Calculated properties

Sc-Ni-Pt-Sn compound ScNiPtSn (F-43m, no. 216); DFT-r2SCAN; Re(ε) at 633 nm: -0.91; imaginary part of the dielectric function at 633 nm: 16
Hf-Rh-Pd compound Hf2RhPd5 (Pbam, no. 55); DFT-r2SCAN; Re(ε) at 633 nm: 29; imaginary part of the dielectric function at 633 nm: 26
In5Te (Cmmm); DFT-r2SCAN; Re(ε) at 633 nm: -27; imaginary part of the dielectric function at 633 nm: 31
TiNb3N4 (titanium niobium nitride) (Pm-3m, no. 221); DFT-r2SCAN; Re(ε) at 633 nm: -22; imaginary part of the dielectric function at 633 nm: 5.7